| compound | symmetry | system | functional | remark | result |
|---|---|---|---|---|---|
| LiRu2Nb | No. 225 | - | LDA | - | near-Fermi-level density of states (DOS, window half-width ≈ 0.2 eV) 0.814 states/eV per atom; Fermi velocity averaged over the Fermi surface 3.782 10⁵ m/s |
| sulfur | No. 14 | under biaxial strain of +1% in the (010) plane | HSE06+D3(BJ) | - | calculated lowest direct band-gap energy E_dir 3.396 eV |
| HfCuLa3S7 | No. 173 | - | r²SCAN | doubtful: it relaxed to a cell whose proportions differ from the given one's by over 8% | directional harmonic mean hole mass ⟨1/mh*⟩⁻¹ 1.482 m_0; Hill shear modulus 18.47 GPa; VRH-averaged elastic modulus E 49.93 GPa; elastic stiffness constant C11 91.39 GPa; elastic stiffness constant C12 35.69 GPa |
| C10H24Cu2N4O8 | No. 2 | at a pressure of 0.5 GPa | HSE06+D3(BJ) | not the ground state | magnetization M 0.04 Bohr magnetons per atom |
| AlIr2Mn2Ti2Ge | No. 115 | - | PET-OMat-S (machine-learned potential) | - | elastic stiffness constant C44 108.8 GPa; Hill-averaged Poisson ratio 0.281; polycrystalline P-wave velocity 5.811 km/s; S-wave velocity of the polycrystalline material 3.206 km/s; elastic Debye temperature θD 445.7 K |
| Al2In3As2Sb3 | No. 160 | - | PET-OMAD-S (machine-learned potential) | - | heat of formation -0.11 eV atom⁻¹ |
| AlLaS3 | No. 167 | - | PBEsol+D3 | - | directional harmonic mean hole mass ⟨1/mh*⟩⁻¹ 0.449 m_0 |
| GaV2B | No. 194 | fixed V2GaC cell | HSE06 | - | B0 220 GPa |